Computed values

amorphous Zn2SiO4, reaction Zn-O + H2O → Zn-OH + H-O of one molecule with one Zn-O bond, at one 1.93 Å bond picked for a low transition state, with the attacked Zn bonded to 4 O, and the leaving O to 1 Si and 2 Zn at angles of 107° and 117° to the bond by PBE0-D3(BJ) on r2SCAN+rVV10 geometries (remark: barely checked against measurements; a learned potential made the glass; other bonds change too; probably about 0.2 eV too low, to judge by coupled cluster on molecules; the search is unsure in glasses with a metal; includes the molecule's move from another atom, where it may react more easily; the attacked bond doesn't fully break) => E_a (from the molecule's lowest state next to the bond) 0.26 eV
pair of neutral V and Re atoms in vacuum, state: lowest found, energy reference: free atoms by scalar-relativistic LDA (remark: not checked against measurements) => V(r = 0.7 Å) 655.6 eV, V(r = 0.8 Å) 365.9 eV, V(r = 0.9 Å) 207.4 eV
gas-phase ion-pair dissociation e⁻ + NH3 → NH2⁺ + H⁻ + e⁻ by r2SCAN-D4//ωB97X-D3(BJ) (remark: not checked against measurements) => thermochemical threshold at 0 K 14.76 eV
intermediate in the aqueous oxidation of the Si-Si bond of SiH-Si across the dimer of a nine-atom cage cut from Si(100) and capped with H (a cluster model of silicon) by HO2⁻, 3 further explicit waters, etchant at 1 mol/L, multistep oxidation; at this point: with the bond whole by ωB97M-V/SMD//B3LYP-D4 => Wiberg bond index of the Si–Si bond to the leaving group 0.89, partial charge on the central Si from IAO population analysis 0.00 e, intrinsic atomic orbital (IAO) charge of the departing silicon 0.41 e
a single Ag adatom on bare TaC(100), unreacted with the surface by RPBE (remark: the same calculation in r2SCAN+rVV10 missed its lab check) => adsorption energy relative to the isolated gas-phase atom (positive = exothermic) 1.16 eV
O-precovered W(110) (θ = 0.5 ML, threefold hollows, 2×1 structure), tetrakis(ethylmethylamido)hafnium adsorbed, 1.13 nm² of surface per supercell by optB88-vdW//r2SCAN+rVV10 (remark: not checked against measurements; crowded by its periodic images) => E_ads of the molecule (negative = bound) -2.48 eV
MoCl4(g) + 2 HCHO(g) → Mo(s) + 2 CO(g) + 4 HCl(g) by ωB97M-V with measured sublimation enthalpies (remark: this method missed its lab check) => ΔH(298 K) of reaction -0.54 eV
first intermediate in the aqueous cleavage of the Si-Si bond of Si(OSiH3)(SiH3)(OH)-SiH3 (a cluster model of silicon with oxygen) by water, 3 further explicit waters, in pure water, associative path; at this point: adduct by B3LYP-D4/C-PCM => silicon–silicon separation along the bond to the leaving group 2.358 Å
H-terminated Si(001)-(2×1) under +1.5% in-plane strain, reaction Sn (second layer) + Si (top layer) → Sn (top layer) + Si (second layer) (direct exchange between the top two layers; the two bonded atoms swap places directly, with no adatom or vacancy to help), slab model with a 2.44 nm² lateral cell by transition-state theory on HSE06-D3(BJ)//r2SCAN+rVV10 with a ωB97M-V cluster correction (remark: not checked against measurements) => log10 of the rate constant in s⁻¹ at 400 °C -9.3, log10 of the rate constant in s⁻¹ at 600 °C -3.9, log10 of the rate constant in s⁻¹ at 800 °C -0.5, log10 of the rate constant in s⁻¹ at 1000 °C 1.9
gaseous Mo(NtBu)(NH2)2, name: diamido(tert-butylimido)molybdenum by ωB97X-D3(BJ) (remark: a ground state's spin is unsure) => shortest central atom–ligand distance d(Mo–N) 1.683 Å, longest Mo–N distance from the central atom to a ligand 1.943 Å, θ_min(N–Mo–N) 112 degrees, largest angle subtended at Mo by two N atoms 135 degrees
zircon-type HfSiO4, nearest-neighbor N_O–H_i pair, charge 0, C1 symmetry, local vibrational mode: the highest of 3, mainly a stretch of N-H by RPBE at r2SCAN's lattice => vibrational frequency in the harmonic approximation 3304 cm^-1
adsorbate-free (111) surface of CoSi2 with Si/Co/Si as its top three atomic layers, intact adsorbed AlMe3, adsorbed at a surface density of 0.91 × 10¹⁴ per cm² by r2SCAN on r2SCAN+rVV10 geometries (remark: at best metastable, as a reacted form is lower) => WF after adsorption 4.92 eV
hydroxylated α-cristobalite SiO2(101) surface with a single-silanol density of 4.9 OH/nm², etch step (*O)2SiF2 + HF(g) + HF(g) → (*O)SiF3 + *OH + HF(g) (HF breaking the Si-O back bond, with a second HF as the proton's relay; once the site has reacted with 1 HF), periodic surface cell, 1.63 nm² in area by r2SCAN+rVV10 => ΔZPE of activation from the adsorbed state -0.08 eV, change in zero-point energy from the separated reactants to the transition state 0.09 eV, ZPE correction to the coadsorption energy of the two reactant molecules before reaction 0.17 eV, ZPE correction to the reaction energy (separated reactants → separated products) 0.10 eV
aqueous-phase water attack that cleaves the Si-O bond of a low-k carbon-doped oxide model (the Si(CH3)(OH)2-OSiH3 cluster), associative pathway in pure water, 3 extra explicit H2O by B3LYP-D4/C-PCM (remark: this method missed its lab check) => Gibbs energy change at 25 °C on going from the structure at the foot of the ωB97M-V barrier to the one at its top 113.3 kJ/mol
cubic Sc2O3 (space group Ia-3), Ga_Sc, substitutional site 8a, coordination number 6 with O ligands, mean bond length at the site 2.12 Å by DD-RSH-CAM (remark: a lower state may be missing; the host's gap may be too wide) => (-2/0) charge transition level above the VBM 6.33 eV, (-2/0) charge transition level below the CBM 0.94 eV
SiBr2I surface species on a Mo5Si3(110) slab with silicon termination by rev-vdW-DF2 => total net Bader charge summed over the adsorbate atoms -0.62 e, ΔWF on adsorption, 1.01 nm² per adsorbate -0.13 eV, upper end of the adsorbate's harmonic vibrational spectrum 276 cm^-1